Computed values

Formula	System	Theory	Remark	Initial-state Sc 2p binding-energy shift from the perfect crystal (one atom 1.5 Å from the defect's centre) [eV]	Initial-state Sc 2p binding-energy shift from the perfect crystal (mean over 2 atoms 2.8 Å from the defect's centre, the lower in value of 2 sorts there) [eV]	Initial-state Sc 2p binding-energy shift from the perfect crystal (mean over 2 atoms 2.8 Å from the defect's centre, the higher in value of 2 sorts there) [eV]	Initial-state Sc 2p binding-energy shift from the perfect crystal (mean over 2 atoms 3.5 Å from the defect's centre) [eV]
C-type scandia	Va_O-Va_O pair, net charge 0 e	r2SCAN meta-GGA	such values missed their lab check, which had only other elements	-0.29	-0.33	-0.15	-0.33